Computed values

1. silanol-terminated SiO<sub>2</sub>(101) in the α-cristobalite structure, α<sub>OH</sub> = 4.9 OH/nm² (single silanols only), reaction O-SiH3* + H2O + H2O → O-SiH2(OH)* + H2 + H2O (co-reactant's ligand exchange; following O-H* + SiH3(NiPr2) → O-SiH3* + HNiPr2; the grafted Si is bonded to one O of the surface), surface cell area 1.63 nm²: r2SCAN+rVV10 Si-O bond length of the newly formed bond in the product 1.62 Å
2. hydroxylated alpha-Al<sub>2</sub>O<sub>3</sub> (0001) surface with 15.3 bridging OH groups per square nanometre, reaction O-H* + O-SiHCl2* → (O)2SiHCl* + HCl (later ligand exchange; following O-H* + SiHCl3 → O-SiHCl2* + HCl; the grafted Si is bonded to one O of the surface), surface cell area 1.37 nm²: r2SCAN+rVV10 Si-O bond length of the newly formed bond in the product 1.64 Å
3. (0001) face of beta-Si<sub>3</sub>N<sub>4</sub> bearing 6.0 fluorine atoms and 6.0 NH groups per square nanometer, etch step (*N)2(*NH)SiF + H2O(g) → (*N)2SiF(OH)···*NH2 (H2O adding across the Si-N back bond (to *NH)), 1.50 nm² supercell: r2SCAN+rVV10 length of the newly formed Si–O bond in the product 1.69 Å, length of the newly formed N–H bond in the product 1.03 Å
4. hydroxylated monoclinic ZrO2(001), with 7.5 bridging OH per nm², reaction O-H* + SiMe3(NMe2) → O-SiMe3* + HNMe2 (first ligand exchange), 1.07 nm² cell: r2SCAN+rVV10 Si-O bond length of the newly formed bond in the product 1.66 Å